With r²SCAN+rVV10 shifted to the HSE06 gap, we obtain for Na2Tl2P2S6 (C2/m) a theoretical onset energy in excess of the band gap Eg of 0.54 eV, a direct absorption edge (α = 10 μm⁻¹) of 3.51 eV, an α_direct at λ = 589 nm of 0.00 per μm and an ideal solar cell efficiency for a 0.5 μm thick absorber with direct absorption only of 3.6 %.
Calculations on As2HfMnO8 (I-4m2) with r²SCAN+U yield an arsenic 4p occupation number per atom of 1.2, an As 4p-band center vs. VBM (occupied states) of -6.04 eV, an oxygen 2p occupation number per atom of 5.0 and an O 2p-band center vs. VBM (occupied states) of -3.73 eV.
Calculations on LaY6Sc (P4/mmm) with r²SCAN yield a ΔEf of 0.07 eV atom⁻¹.
With r²SCAN, we obtain for Co3La2NiSi4 (P-4m2) an ωp of 2.87 eV, a Fermi velocity vF (rms) of 3.00 ×10⁵ m/s, a ρλ of 19.4 ×10⁻¹⁶ Ω m², a minimum unscreened plasma frequency of 2.78 eV, a largest principal value of ωp of 3.03 eV and a product of bulk resistivity and mean free path (ρ0λ) along the optimal axis of 17.4 ×10⁻¹⁶ Ω m².
Calculations on MnNbP2 (Pnma) with r²SCAN yield a ΔEf of -0.79 eV atom⁻¹.
Calculations on AsCuSiZr (P4/nmm) with r²SCAN yield a C11 of 259 GPa, a C12 of 78.6 GPa, a C13 of 86.6 GPa, a C33 of 187 GPa, a C44 of 82.3 GPa and a C66 of 105 GPa.
With r²SCAN+rVV10, we obtain for Na3Sr2YbSb2As (Amm2) an absolute value of the nuclear quadrupole coupling constant of antimony of 15.3 MHz, a highest Sb NQR frequency of 4.13 MHz, a Vzz at the As nucleus of -3.32 ×10²¹ V/m², an asymmetry parameter of the electric field gradient at As of 0.63, an absolute value of the nuclear quadrupole coupling constant of arsenic of 25.0 MHz and a highest As NQR frequency of 13.3 MHz.
Calculations on Ag2CuZn6 (C2/c) with r²SCAN yield an ωp of 6.24 eV, a Fermi velocity vF (rms) of 10.3 ×10⁵ m/s, a ρλ of 13.7 ×10⁻¹⁶ Ω m², a minimum unscreened plasma frequency of 5.74 eV, a largest principal value of ωp of 6.85 eV and a product of bulk resistivity and mean free path (ρ0λ) along the optimal axis of 12.1 ×10⁻¹⁶ Ω m².
With HSE06, we obtain for AuBiO3 (Pbcm) a theoretical min. direct gap of 2.22 eV, a theoretical band gap including spin-orbit coupling of 1.82 eV and a theoretical smallest direct gap including spin–orbit coupling (SOC) of 2.17 eV.
With HSE06, we obtain for CdCl6KNd (P-31c) (remark: 4f levels left out) a theoretical min. direct gap of 5.74 eV.
Calculations on GaPd5Sc6 (Cmmm) with r²SCAN yield a bare Drude plasma energy of 4.95 eV, a minimum unscreened ħω_p over polarizations of 4.63 eV, a ħω of the lowest plasmon of 11.93 eV, a −ε′/ε″ (633 nm) of 0.65, a solar absorptance of an opaque sample of 40 % and a daylight transmission at 10 nm thickness of 55 %.
With r²SCAN, we obtain for LaNbOP (P4/nmm) a ρ × λ (worst axis) of 277 ×10⁻¹⁶ Ω m².